Compound	Symmetry	System	Method	Remark	Result
interstitial Mo in a-SiCN:H with 21 at.% H	-	charge +3, Fermi level at mid-gap, mean over cells' lowest sites	DFT-r2SCAN	not checked against measurements; the glass is a bond-switching model; the guest binds to a flaw of the glass in some cells; the glass settled further in some cells	solution energy relative to bulk Mo 4.53 eV; solution energy referenced to the isolated Mo atom -1.09 eV
hexagonal ZrB2	P6/mmm	C at a vacancy trap on the Zr sublattice, C next to 3 B, host B displaced off the lattice sites, including the vacancy's formation, C taken from CH4 with release of H2, removed Zr referred to the pure element	PBEsol on rescaled r²SCAN geometries	not checked against measurements	solution energy without ZPE correction 9.79 eV; zero-point-corrected dissolution energy (zero-point term from r²SCAN) 9.24 eV
orthorhombic MoN	Pnma	substitutional cadmium on the nitrogen site (Cd_N)	RPBE on r²SCAN geometries	not checked against measurements; the perfect host can distort, which makes this less sure	Cd impurity formation energy, referenced to bulk Cd and N2 7.98 eV
RuTi	Pm-3m	Fe on Ti's site, rich limits set by the pure elements or spontaneous vacancies, ignoring other compounds	DFT-r2SCAN	not checked against measurements	Fe impurity formation energy in the Ru-rich limit, referenced to bulk Fe 0.04 eV; Fe impurity formation energy in the Ti-rich limit, referenced to bulk Fe 1.74 eV
cubic WN	Pm-3m	gallium interstitial (Ga_i)	RPBE on r²SCAN geometries	not checked against measurements	solution energy of Ga relative to bulk Ga 1.73 eV
cubic NiSi2	Fm-3m	substitutional antimony on the silicon site (Sb_Si), rich limits set by the pure elements or spontaneous vacancies, ignoring other compounds	DFT-r2SCAN	not checked against measurements	Sb impurity formation energy in the Ni-rich limit, referenced to bulk Sb 1.96 eV; Sb impurity formation energy in the Si-rich limit, referenced to bulk Sb 2.13 eV
hexagonal Ti2AlN	P6_3/mmc	O at a vacancy trap on the Al sublattice, O next to 3 Ti, including the vacancy's formation, O taken from O2 gas, removed Al referred to the pure element	DFT-r2SCAN	not checked against measurements	solution energy without ZPE correction -1.18 eV; ZPE-corrected solution energy -1.15 eV
TiAl3	I4/mmm	Be on Al's site, the lowest of the inequivalent sites, rich limits set by the pure elements or spontaneous vacancies, ignoring other compounds	optB86b-vdW on r²SCAN geometries	not checked against measurements	Be impurity formation energy in the Ti-rich limit, referenced to bulk Be 0.41 eV; Be impurity formation energy in the Al-rich limit, referenced to bulk Be 0.95 eV
an extra W atom in amorphous SiO2 of ordinary density, built by bond switching	-	charge +3, Fermi level at mid-gap, mean over cells' lowest sites	r²SCAN+rVV10 on r²SCAN geometries	not checked against measurements; the glass is a bond-switching model	solution energy relative to bulk W 9.42 eV; solution energy referenced to the isolated W atom 1.07 eV
an extra Co atom in amorphous Na2Si2O5	-	charge -1, Fermi level at mid-gap, mean over cells' lowest sites	r²SCAN+rVV10 on r²SCAN geometries	not checked against measurements; a learned potential made the glass	solution energy relative to bulk Co 4.20 eV; solution energy referenced to the isolated Co atom -0.69 eV
excess Pd atom in non-crystalline Ru46W28N26	-	relaxed from the largest voids, mean over sites	RPBE on r²SCAN geometries	not checked against measurements; a learned potential made the glass; the glass settled further at some sites	solution energy relative to bulk Pd 0.56 eV
Mo3Si	Pm-3n	Y on Si's site, rich limits set by the pure elements or spontaneous vacancies, ignoring other compounds	RPBE on r²SCAN geometries	not checked against measurements	Y impurity formation energy in the Mo-rich limit, referenced to bulk Y 3.05 eV; Y impurity formation energy in the Si-rich limit, referenced to bulk Y 4.28 eV
cubic ZrC	Fm-3m	rhodium interstitial (Rh_i)	DFT-r2SCAN	not checked against measurements; it pushes an atom of C off its site	solution energy of Rh relative to bulk Rh 6.33 eV
Ti2N	P42/mnm	S trapped at a vacancy of Ti, S next to 5 Ti and 4 N, including the vacancy's formation, S taken from H2S with release of H2, removed Ti referred to the pure element	DFT-r2SCAN	not checked against measurements	solution energy without ZPE correction 2.52 eV; ZPE-corrected solution energy 2.44 eV
AuAl2	Fm-3m	Cu on Al's site, rich limits set by the pure elements or spontaneous vacancies, ignoring other compounds	PBEsol on r²SCAN geometries	not checked against measurements	Cu impurity formation energy in the Au-rich limit, referenced to bulk Cu 0.32 eV; Cu impurity formation energy in the Al-rich limit, referenced to bulk Cu 1.00 eV
RhAl	Pm-3m	Sc on Rh's site, rich limits set by the pure elements or spontaneous vacancies, ignoring other compounds	RPBE on r²SCAN geometries	not checked against measurements; may not be converged with the cell's size	Sc impurity formation energy in the Rh-rich limit, referenced to bulk Sc 2.11 eV; Sc impurity formation energy in the Al-rich limit, referenced to bulk Sc 0.52 eV